At the r2SCAN-D4//ωB97X-D3(BJ) level, the gas-phase dissociative electron attachment e⁻ + CuH(vtms) → Cu(vtms)⁻ (as loosely held pieces) + H (vtms: vinyltrimethylsilane) (remark: not checked against measurements) shows a reaction threshold energy from thermochemistry at 0 K of 2.80 eV.